Simulation summary

At the rev-vdW-DF2 level, RuCl4/RuAl(100) (Al-terminated) (remark: this method missed its lab check on binding energies) shows a ΔG of adsorption at 200 °C and a pressure of 10 Pa, harmonic adsorbate model of -5.41 eV, a ΔG of adsorption at 300 °C and a pressure of 10 Pa, harmonic adsorbate model of -5.12 eV and a ΔG of adsorption at 400 °C and a pressure of 10 Pa, harmonic adsorbate model of -4.84 eV.
At the r²SCAN+rVV10//rev-vdW-DF2 level, HCN on MnP-type RhSi(011), Si-terminated, in the b < a < c axis setting (remark: the same calculation in rev-vdW-DF2 missed its lab check on binding energies) shows a ΔG of adsorption at 200 °C and a pressure of 10 Pa, harmonic adsorbate model of 0.06 eV, a ΔG of adsorption at 300 °C and a pressure of 10 Pa, harmonic adsorbate model of 0.31 eV and a ΔG of adsorption at 400 °C and a pressure of 10 Pa, harmonic adsorbate model of 0.56 eV.
According to r²SCAN+rVV10//rev-vdW-DF2, CoCp(CO)2 adsorbed on Si-terminated CoSi2(111) (remark: the same calculation in rev-vdW-DF2 missed its lab check on binding energies) has a ΔG of adsorption at 200 °C and a pressure of 10 Pa, harmonic adsorbate model of -0.19 eV, a ΔG of adsorption at 300 °C and a pressure of 10 Pa, harmonic adsorbate model of 0.10 eV and a ΔG of adsorption at 400 °C and a pressure of 10 Pa, harmonic adsorbate model of 0.39 eV.
According to r²SCAN+rVV10//rev-vdW-DF2, adsorbed CH3Cl on Cu(111) (remark: the same calculation in rev-vdW-DF2 missed its lab check on binding energies) has a ΔG of adsorption at 200 °C and a pressure of 10 Pa, harmonic adsorbate model of 0.58 eV, a ΔG of adsorption at 300 °C and a pressure of 10 Pa, harmonic adsorbate model of 0.78 eV and a ΔG of adsorption at 400 °C and a pressure of 10 Pa, harmonic adsorbate model of 0.98 eV.
According to rev-vdW-DF2, CO adsorbed on NiSi(111) exposing both Ni and Si atoms (remark: this method missed its lab check on binding energies) has a ΔG of adsorption at 200 °C and a pressure of 10 Pa, harmonic adsorbate model of 0.15 eV, a ΔG of adsorption at 300 °C and a pressure of 10 Pa, harmonic adsorbate model of 0.39 eV and a ΔG of adsorption at 400 °C and a pressure of 10 Pa, harmonic adsorbate model of 0.62 eV.
According to RPBE//rev-vdW-DF2, cyclo-C(CH2CH3)CH2CH2CHCHCH adsorbed on Mo(110) (remark: the same calculation in rev-vdW-DF2 missed its lab check on binding energies) has a ΔG of adsorption at 200 °C and a pressure of 10 Pa, harmonic adsorbate model of 0.69 eV, a ΔG of adsorption at 300 °C and a pressure of 10 Pa, harmonic adsorbate model of 1.00 eV and a ΔG of adsorption at 400 °C and a pressure of 10 Pa, harmonic adsorbate model of 1.30 eV.
At the rev-vdW-DF2 level, HI/Mo5Si3(110) (Si-terminated) (remark: this method missed its lab check on binding energies; some starts fell apart, so it may be short-lived) shows a ΔG of adsorption at 200 °C and a pressure of 10 Pa, harmonic adsorbate model of 0.61 eV, a ΔG of adsorption at 300 °C and a pressure of 10 Pa, harmonic adsorbate model of 0.83 eV and a ΔG of adsorption at 400 °C and a pressure of 10 Pa, harmonic adsorbate model of 1.06 eV.
According to r²SCAN+rVV10//rev-vdW-DF2, CH3Br adsorbed on the Mo/N-terminated (001) surface of β-Mo2N (remark: the same calculation in rev-vdW-DF2 missed its lab check on binding energies) has a ΔG of adsorption at 200 °C and a pressure of 10 Pa, harmonic adsorbate model of 0.16 eV, a ΔG of adsorption at 300 °C and a pressure of 10 Pa, harmonic adsorbate model of 0.37 eV and a ΔG of adsorption at 400 °C and a pressure of 10 Pa, harmonic adsorbate model of 0.58 eV.